Computed values

Task: estimate the HSE06+D3 result for Ba3Ca(PF6)8 (space group Fmm2).
Answer: computed band gap 10.1 eV

Task: estimate the PBEsol result for Li6Sr2PbO6 (space group #148).
Answer: density 4.84 g/cm³ and energy above competing phases 67 meV/atom

Q: What does HSE06 give for TaVO5 (space group #63)?
A: The computed least direct gap is 3.74 eV and the computed band gap with spin-orbit coupling is 3.66 eV.

Task: estimate the r2SCAN result for CrFe2Co4Pt9 (space group P4/mmm).
Answer: shear modulus 97 GPa and Young's modulus 254 GPa